DFT results

Compound & Space group & Theory & T_vis of a 10 nm film [%] & Width of the photon-energy range with hyperbolic dispersion [eV] & Mean imaginary part of the interband dielectric function from 800 to 2500 nm \\
\hline
Ag6AlF8 & P-3m1 & r2SCAN & 94 & 0.34 & 1.3 \\